First-principles data

At the r2SCAN+rVV10 level, a neutral missing sulfur atom (next to 1 Ta and 2 Zr) in orthorhombic MoTa2ZrS8 [Pmm2] (24-atom simulation cell, with respect to the elemental phases) (remark: doubtful) shows an E_f of 2.69 eV.
At the GGA-PBEsol level, the neutral hydrogen interstitial in monoclinic ZnAgAu6Sr2 [C2/m] (supercell of 30 atoms) shows a density of electronic states g(E) within roughly 0.4 eV on either side of the Fermi level of 0.338 states/eV per atom.
According to SevenNet-l3i5 (machine-learned potential), tetragonal AgZr2Sc2 [I4/mmm] has a G_Hill of 19.74 GPa, a modulus of elasticity (Hill average) of 53.68 GPa, an elastic stiffness constant C11 of 85.13 GPa, an elastic stiffness constant C12 of 55.44 GPa, an elastic stiffness constant C13 of 52.57 GPa and an elastic stiffness constant C33 of 82.31 GPa.
According to HISS, the (001) face of tetragonal Pb2SeTe [I4_1/amd] (thickness t = 9.4 Å) (remark: doubtful: it includes the strain energy of another functional's geometry) has a γ_surf of 0.25 J/m^2.
At the r2SCAN+rVV10 level, antimony incorporated on the tin sublattice (site 1 of 2) in triclinic Sn2ReMoS8 [P1] (1-in-6 replacement) shows a density of electronic states g(E) within roughly 0.4 eV on either side of the Fermi level of 0.285 states/eV per atom.
At the LDA level, the (11-20) face of hexagonal AuAgCa2As2 [P-6m2] (thickness t = 6.6 Å) (remark: doubtful: it includes the strain energy of another functional's geometry) shows a γ_surf of 1.13 J/m^2.
According to GGA-PBEsol, the (001) face of monoclinic InZnMg3 [C2/m] (thickness t = 9.3 Å) has a theoretical band gap of 0.00 eV.
According to BEEF-vdW, rhodium incorporated on the zinc sublattice in kesterite SnZnCu2S4 (1-in-4 replacement) has a theoretical HOMO-LUMO energy gap ΔEHL of 0.000 eV.
According to optB86b-vdW, the (010) surface of InAl2N3 [Imm2] (14.6 Å film) has a valence band maximum below the vacuum level of 5.85 eV.
At the r²SCAN level, the (010) face of orthorhombic Ir5Cr [Cmmm] (thickness t = 11.4 Å) (remark: doubtful) shows a work function φ of 5.31 eV.
At the PET-OMat-S (machine-learned potential) level, monoclinic SnZnCs2TeSe3 [Cm] shows a bulk elastic modulus of 16 GPa.
According to rev-vdW-DF2, gallium incorporated on the aluminum sublattice (5-fold site) in monoclinic Al2Cu3CoTi2 [Pm] (1-in-8 replacement) (remark: doubtful: it includes the strain energy of another functional's geometry) has a substitutional energy of 0.11 eV.
At the r²SCAN level, tantalum incorporated on the niobium sublattice in tetragonal Al11NbTi4 [P4mm] (1-in-4 replacement) shows a substitutional energy of 0.25 eV.
At the r²SCAN level, carbon incorporated on the nitrogen sublattice in rhombohedral ZrScN2 [R-3m] (1-in-14 replacement) shows an a of 3.219 angstrom, a lattice parameter c of 15.78 angstrom, a mean dopant–neighbour distance over the 6 closest atoms of 2.270 angstrom and a lattice volume change on a per-atom basis of 0.763 %.
According to PET-OMat-S (machine-learned potential), the (101) surface of Au2In [I4/mcm] (6.8 Å film) has a γ_surf of 0.51 J/m^2.
At the HSE06+D3(BJ) level, rhombohedral RhSb3Se8 [R-3m] shows a density of electronic states g(E) within roughly 0.4 eV on either side of the Fermi level of 0.306 states/eV per atom.